Q: What does r2SCAN+rVV10 give for the ligand transfer F* + SiCl3(CH3) → Cl* + SiFCl2(CH3), which hands Cl to a top Mg atom (originally bonded to 5 F) on (110) surface of MgF2 (lateral cell area of 1.58 nm²) (remark: the ligand ends on another atom)?
A: The Cl-Mg distance of the target bond in the product is 3.80 Å.